DFT results

Q: What does HSE06 give for Ti_Mg in ordered Mg0.25Zn0.75Se (No. 215) (an ordered alloy) (remark: this method missed its lab check)?
A: The maximum stable charge state, q_max is 2 e and the lower limit of the stable charge states is 0.00 e.

Task: estimate the HSE06 on r²SCAN+rVV10 geometries result for rock salt AlN with B on 4.17% of the cation sites and Gd on 4.17% of the cation sites (stress-free, one quasi-random Al44B2Gd2N48 cell) (remark: not checked against measurements; 4f levels left out).
Answer: VBO vs. wurtzite phase, anion-site alignment 0.82 eV and CBM relative to wurtzite CBM (aligned at the anions) 0.10 eV

Q: What does PBEsol ΔSCF on r²SCAN+rVV10 geometries give for a C atom (bonded to H and 2 C, and to Ru of the surface; one of 5 alike) of intact adsorbed benzaldehyde on clean (0001) surface of ruthenium (coverage 0.99 per nm²) (remark: not checked against measurements)?
A: The core-level C 1s binding-energy shift (relative to C bonded to H and 2 C in gaseous benzaldehyde, a mean over 5 such atoms, after adding the adsorbate-free surface's work function) is -1.24 eV.

Task: estimate the r²SCAN+rVV10 result for the band of the Al-Cl stretch of Cl bonded to Al (one mode per cell) at the reacting site after the step MoCl5 → MoCl4* + Cl* on clean (111) surface of aluminum (1.1 nm² cell) (remark: the product may have lower forms).
Answer: mean internuclear distance r of the bonds taking part in the stretch 2.170 Å and longitudinal interatomic force constant (Cartesian IFC) of the bond 10.2 eV/Å²

Q: What does r2SCAN give for a free-standing 0.59 nm diameter [0001] nanowire of Ni2Al3 (P-3m1) (10 atoms per repeat, as Al6Ni4) (remark: not checked against measurements)?
A: The per-atom excess energy E_exc vs. bulk (0 K) is 1.232 eV/atom and the effective surface energy γ_eff at 0 K (excess energy per nominal area) is 2.17 J m⁻².

Q: What does HSE06 give for interstitial O near the interface of HfO2/SiO2 on Si(110) (0.7 Å into the amorphous SiO2 from interface 1, the upper (110) face of Si against SiO2, bonded to 2 Si at charge 0, bonded to 2 Si at charge -2) (remark: one site in one model; one charge is only metastable; its rebonding leaves an atom further out short of a bond; the defect moves or rebonds away from this site; its depth differs with its charge; this method missed its lab check; includes rebonding)?
A: The vertical charge transition level above the Si VBM (charge -1 → 0) is 0.43 eV, the structural relaxation energy after vertical charging, q = -1 to q = 0 is 3.62 eV and the configuration coordinate displacement ΔQ for the 0/-1 transition is 15.5 amu^½ Å.

Task: estimate the r2SCAN result for Sn migration by the vacancy mechanism in HfC (Fm-3m) (on Hf's site, paired with a vacancy of Hf) (remark: not checked against measurements; a lower resting form isn't counted; a lower path may be missing; activation energies built on it missed their lab check).
Answer: 3D migration barrier 5.60 eV and peak energy of the highest impurity–vacancy exchange step, measured from the most strongly bound impurity–vacancy pair 2.16 eV

Task: estimate the r²SCAN ΔSCF on r²SCAN+rVV10 geometries result for a Cl atom (bonded to Hf; one of 2 alike) of intact adsorbed HfCl4 on bare In0.5Ga0.5As (110) substrate (coverage 0.69 per nm²) (remark: not checked against measurements; the alloy is an ordered stand-in).
Answer: E_B(Cl 2p3/2) − E_B(Cl 2p3/2, Cl bonded to Hf in HfCl4 gas) -2.53 eV, initial-state term of ΔE_B(Cl 2p3/2) relative to Cl attached to Hf in HfCl4 gas -0.72 eV and final-state effect on the Cl 2p3/2 core-electron binding energy shift from Cl bonded to Hf in gaseous HfCl4 -1.81 eV

Q: What does LAK on r²SCAN geometries give for AlP (F-43m) with Zn on 6.25% of the Al sites (1.5×10²¹ cm⁻³) (periodic array of neutral dopants, at the undoped r2SCAN lattice, no spin-orbit coupling) (remark: not checked against measurements; the mass is rough, as the band is strongly mixed)?
A: The band velocity at the Fermi surface normalized to the undoped band's (corrected for the dopant array's band folding) is 0.99.

Q: What does PBEsol on rescaled r²SCAN geometries give for a pair of substitutional Al and P atoms on the Mo sublattice of molybdenum (Mo) (No. 229) (108-site supercell) (remark: not checked against measurements; may not be converged with the k-mesh; only an order of magnitude, with no vibrational entropy)?
A: The equilibrium log₁₀[c_pair/(c_1 c_2)] in dilute solution at 100 °C (c_1 and c_2 for unpaired atoms, all concentrations per host atom) is 1.8 and the equilibrium log₁₀[c_pair/(c_1 c_2)] in dilute solution at 400 °C (c_1 and c_2 for unpaired atoms, all concentrations per host atom) is 1.6.

Task: estimate the PBEsol result for YCoSi2 (No. 63) (remark: not checked against measurements).
Answer: squared Drude plasma frequency (ħω_p)² along a 24.3 eV², square of the intraband plasma energy along the b axis 7.85 eV² and squared Drude plasma frequency (ħω_p)² along c 32.4 eV²

Task: estimate the B3LYP-D4/C-PCM result for the intermediate in the aqueous cleavage of the Si-N bond of Si(OSi(OH)3)(OH)2-NHSiH3 (a cluster model of nitride with silica on it) by HF2⁻ with NH4⁺ (3 further explicit waters, etchant at 1 mol/L, its parts already together, associative path; at this point: adduct).
Answer: Si–N(leaving group) distance 2.027 Å, new-bond length d(Si–F) 1.714 Å and entering group–reaction centre–leaving group bond angle 175 deg

Q: What does harmonic transition-state theory on r²SCAN+rVV10//rev-vdW-DF2 give for the reaction Ni(CH2CHCH2)(Cp)* → Ni(CH2CHCH)(Cp)* + H* on Ni/Si-terminated NiSi(111) precovered with 2.6 H per nm² (1.16 nm² cell) (remark: the same calculation in rev-vdW-DF2 missed its lab check on clean surfaces' barriers; the layer rearranges into a higher form than its reference, and a lower one may exist; the surface itself rearranges; may be too fast, as any rise to the separated fragments isn't counted)?
A: The log10 of the forward rate coefficient in s⁻¹ at 200 °C is 3.1, the log10 of the forward rate coefficient in s⁻¹ at 300 °C is 4.8 and the log10 of the forward rate coefficient in s⁻¹ at 400 °C is 6.0.

Q: What does HISS give for As replacing Ga near the interface between pseudomorphic In0.5Ga0.5As and the InP(001) substrate (8.1 Å into the In0.5Ga0.5As from interface 1, at a site bonded to 4 As) (remark: one site in one model; shallow levels aren't counted)?
A: The equilibrium charge state with E_F = E_VBM of In0.5Ga0.5As is 2 e and the thermodynamically stable charge state at E_F = E_CBM in In0.5Ga0.5As is 0.00 e.

Q: What does r²SCAN+rVV10 give for B2H6 on Si(111) whose top Si atoms each carry one Cl (coverage 0.87 per nm², intact) (remark: not checked against measurements)?
A: The adsorption energy, defined as E(adsorbate/surface) − E(surface) − E(free adsorbate) is -0.19 eV.

Task: estimate the HISS result for interstitial N in HfZrO4 (Pc) (net spin 1 μB at charge +4 and 0 μB at charge +3, in a metastable form at charge +4) (remark: one charge is never the lowest (negative U); the host also self-traps holes; such barriers missed their lab check, and real ones can be far lower).
Answer: classical hole-capture energy barrier from the crossing of the configuration-coordinate curves, initial charge +3 0.09 eV